the gas-phase ion-pair formation e⁻ + TeMe(NHMe) → Te(NHMe)⁺ + CH3⁻ + e⁻ by CCSD(T)//ωB97X-D3(BJ) (remark: not checked against measurements; a ground state's spin is unsure) -> thermochemical onset at 0 K 9.75 eV
anatase TiO2 with 1 Al for Ti and 1 F for O in 16 formula units, lowest arrangement found, stress-free, space group Pm by HSE06 on r2SCAN+rVV10 geometries (remark: not checked against measurements) -> calculated band-gap energy 3.72 eV